First-principles data

formula & symmetry & case & functional & high-frequency dielectric constant with the band gap corrected to the HSE06 value & ε$_{static}$ (E$_{g}$ widened to the HSE06 value) \\
\hline
2H-silicon carbide & P6$_{3}$mc & - & PBEsol, with the gap widened to HSE06's & 6.4 & 9.9 \\
β-InGaO$_{3}$ & - & - & PBEsol, with the gap widened to HSE06's & 3.7 & 10.3 \\
ScNiAs & F$\bar{4}$3m & carriers: holes & PBEsol, with the gap widened to HSE06's & 16.3 & 19.9 \\
InAl2Sb3 & Cc & - & PBEsol, with the gap widened to HSE06's & 11.1 & 12.7 \\
2H-AgGaO2 & P63/mmc & carriers: holes & PBEsol, with the gap widened to HSE06's & 5.4 & 10.5 \\
CuBe$_{2}$BSe$_{4}$ & I$\bar{4}$2m & carriers: electrons & PBEsol, with the gap widened to HSE06's & 6.7 & 8.2 \\
InAl$_{4}$Sb$_{5}$ & I$\bar{4}$ & carriers: holes & PBEsol, with the gap widened to HSE06's & 10.8 & 12.3 \\
AlVO4 & Imma & carriers: holes & PBEsol, with the gap widened to HSE06's & 4.8 & 28.3 \\
3R-molybdenum disulfide & R3m & carriers: electrons & PBEsol, with the gap widened to HSE06's & 11.0 & 11.1 \\
WSe$_{2}$ (tungsten diselenide) & P6$_{3}$/mmc & - & PBEsol, with the gap widened to HSE06's & 12.1 & 12.4 \\
MgSb & Pbca & carriers: electrons & PBEsol, with the gap widened to HSE06's & 13.5 & 20.8 \\
In$_{7}$AlP$_{8}$ & F$\bar{4}$3m & - & PBEsol, with the gap widened to HSE06's & 9.0 & 11.8 \\
HgCdBe$_{2}$Te$_{4}$ & I$\bar{4}$2m & carriers: holes & PBEsol, with the gap widened to HSE06's & 8.2 & 11.9 \\
CaAl2Si2-type BaMg$_{2}$As$_{2}$ & - & carriers: holes & PBEsol, with the gap widened to HSE06's & 8.6 & 16.8 \\
In3GaO6 & R3 & carriers: electrons & PBEsol, with the gap widened to HSE06's & 4.3 & 13.3 \\
c-boron arsenide & - & carriers: both & PBEsol, with the gap widened to HSE06's & 8.8 & 8.9 \\